DFT results

o-HfO$_{2}$ (space group Pca2$_{1}$, #29), lanthanum substitutional on hafnium adjacent to a carbon substitutional on oxygen (La$_{Hf}$–C$_{O}$), charge 0, spin 1/2, on the O site with 4 Hf at a mean 2.18 Å, about C1 symmetry, nucleus: Hf with 7 O at 1.99 to 2.61 Å and 1 C at 2.14 Å, 2.14 Å from the atom with the most spin; PBEsol on HSE06 geometries (remark: the electron may be partly the host's own; the isotropic part lacks core polarization); ¹⁷⁷Hf Fermi contact hyperfine interaction -14.9 MHz; dipolar ¹⁷⁷Hf hyperfine coupling constant T (A∥ = a$_{iso}$ + 2T) 1.00 MHz
ordered Hf$_{0.5}$Zr$_{0.5}$O$_{2}$ (space group Pc, #7), sulfur substitutional on oxygen (S$_{O}$), polar orthorhombic phase, Hf and Zr in alternate (001) planes, charge +1, spin 1/2, on the O site with 2 Hf and 1 Zr at a mean 2.11 Å, about C1 symmetry, nucleus: Hf with 6 O at 2.03 to 2.25 Å and 1 S at 2.37 Å, 2.37 Å from the atom with the most spin; HSE06 (remark: this charge is never the stable one; the isotropic part lacks core polarization); ¹⁷⁷Hf Fermi contact hyperfine interaction -14.1 MHz; dipolar ¹⁷⁷Hf hyperfine coupling constant T (A∥ = a$_{iso}$ + 2T) -0.71 MHz